With r2SCAN, we obtain for NpB6 in P4/mmm (remark: doubtful: it includes the strain energy of another functional's geometry) a heat of formation of -0.46 eV/atom.

Calculations on In5N3As2 in I4/mmm with r2SCAN yield a heat of formation of 0.33 eV/atom.